First-principles data

DFT-r2SCAN gives rhombohedral Sr6Rh5O15 in R32, #155 a density ρ of 6.03 g/cc, an E_hull (compound itself excluded from the hull) of -11 meV/atom and a cohesive energy per atom of 5.08 eV atom⁻¹.

DFT-r2SCAN gives the (221) face of cubic lithium tetracyanoborate in P-43m, #215 a γ_surf of 0.29 J/m2.

r2SCAN+rVV10 predicts that hexagonal KSnSb in P6_3mc, #186 has a formation energy from the elements of -0.43 eV atom⁻¹.

DFT-r2SCAN gives trigonal KFeAlH6 in P312, #149 a density ρ of 2.28 g/cc, an E_hull (compound itself excluded from the hull) of -41 meV/atom and a cohesive energy per atom of 2.79 eV atom⁻¹.

diffusion Monte Carlo on cohesion (with LDA's fixed nodes) predicts that hexagonal Sr3(BO3)P in P6_3/mmc, #194 has a DMC cohesive energy of 5.39 eV atom⁻¹.

DFT-HSE06 gives Mg3NF3 in Pm-3m a theoretical energy gap of 5.36 eV.

r2SCAN+DMFT at 600 K with U = 6 eV, paramagnetic gives La3Mn4Sn4 in Immm (u: 6.0, double counting: following, bands: r2scan, kelvin: 600) a charge gap of the paramagnetic DMFT solution of 0.0 eV, a largest long-lived local moment along one axis in paramagnetic DMFT of 4.49 Bohr magnetons and a largest instantaneous local magnetic moment along one axis from DMFT of 4.56 Bohr magnetons.

DFT-r2SCAN gives the (11-22) face of hexagonal Hf5ZnSb3 in P6_3/mcm, #193 a γ_surf of 1.45 J/m2.